1. Ga2O3 (space group No. 12), cleavage along the (010) plane, β-Ga2O3-type structure, axes b < c < a, β = 104°, cleaved across a 1.52 Å interplanar gap, mixed Ga/O termination on both faces: PBEsol on rescaled r²SCAN geometries (remark: not checked against measurements) ideal work of separation W_sep to create two unrelaxed surfaces 4.65 J m⁻², maximum traction under rigid separation (estimated at the r2SCAN peak-traction opening) 37.1 GPa